Formula  Space group  System  Functional  Remark  Result
BeCd4SSe4  R3m  (11-20) surface, 6.2 Å film  r2SCAN+D3(BJ)  -  calculated direct band gap 2.069 eV
S2Se8Sn4Zr  Cm  -  HSE06+D3(BJ)  -  calculated direct band gap 1.300 eV; mh* (harmonic average over directions) 0.352 m0
silver tin titanium sulfide Ag2SnTiS4  Pmn2_1  (110) surface, 10.5 Å film  MVS  -  calculated direct band gap 1.770 eV
As4SiSnZn2  I-42m  (100) surface, 14.2 Å film  HSE06  -  calculated direct band gap 0.794 eV
barium copper bismuth selenide BaCuBiSe3  P2_1/m  (010) surface, 8.3 Å film  HSE06  -  calculated direct band gap 1.864 eV
HfSTe  Pm  atomically thin sheet, 1 layer  HSE06+D3(BJ)  doubtful: the cells may differ in a second way, such as a distortion that only some of them made, so their differences needn't come from the stated change  calculated direct band gap 0.914 eV
gallium aluminum arsenide GaAl2As3  P6_3mc  (10-10) surface, 3.5 Å film  HSE06  -  calculated direct band gap 2.916 eV
lead tin telluride PbSnTe2  R3m  (11-20) surface, 8.8 Å film  HSE06  -  calculated direct band gap 1.314 eV